DFT results

Calculations on LiGa(BO3)(OH)·H2O (Cc) with r2SCAN+rVV10 shifted to the HSE06 gap yield a refractive index at 589 nm nearly normal to the ab plane of 1.47, a real part of the refractive index at 589 nm with the electric field 6° off the a axis of 1.53 and a refractive index n_b at 589 nm of 1.54.

With r2SCAN shifted to the HSE06 gap, we obtain for RaAmF₅ (No. 15) a static refractive index n(0) of 1.57, a high-frequency dielectric constant of 2.46, an index of refraction n for 589 nm light of 1.58, a long-wavelength Δn of 0.012, a birefringence value (Δn) at λ = 589 nm of 0.013 and a ν_d of 83.